Compound & Space group & System & Method & Remark & Result \\
\hline
tetragonal niobium silicide Nb3Si2 & P4/mbm & gallium dopant on a niobium site (Ga_Nb) (4-fold site), substituted fraction x = 1/18 & r2SCAN meta-GGA & - & density of states N(E) averaged over approximately E_F ± 0.4 eV 0.471 states/eV per atom \\
triclinic BaCoP2O7 & P-1 & silicon dopant on a phosphorus site (Si_P) (site 1 of 2), substituted fraction x = 1/12 & r2SCAN meta-GGA & - & net spin magnetic moment per cell 19 μ_B; maximum site-projected spin moment 2.765 μ_B \\
trigonal Mn2GeI6 & P-31m & neutral manganese-site vacancy (V_Mn), supercell size: 27 atoms & DD-RSH-CAM & not the ground state & net spin magnetic moment per cell 23 μ_B; maximum site-projected spin moment 4.660 μ_B \\
monoclinic sodium mercury fluoride Na2HgF4 & C2/m & (010) surface plane, 5.1 Å thin film & BEEF-vdW & - & valence band maximum below the vacuum level 5.92 eV \\
MgPb2S2Se & P-3m1 & neutral Pb-on-S antisite, 24-atom cell, from the pure elements & r2SCAN meta-GGA & - & energy of formation 4.02 eV \\
tetragonal yttrium germanide YGe & I41/amd & (001) surface plane, 16.0 Å thin film & r2SCAN meta-GGA & - & density of states N(E) averaged over approximately E_F ± 0.2 eV 0.663 states/eV per atom \\
monoclinic CdHg4Se3Te2 & Cm & neutral tellurium-site vacancy (V_Te) (next to 2 Cd and 2 Hg), supercell size: 30 atoms & HSE06 hybrid DFT & - & calculated widest band gap in the vicinity of the Fermi level 0.856 eV; calculated energy gap between occupied and unoccupied states 0.856 eV \\
tetragonal Ba-Mg-Al compound Ba2MgAl7 & P-4m2 & neutral aluminum-site vacancy (V_Al) (site 3 of 5), supercell size: 30 atoms & HSE06 hybrid DFT & - & density of states N(E) averaged over approximately E_F ± 0.4 eV 0.253 states/eV per atom \\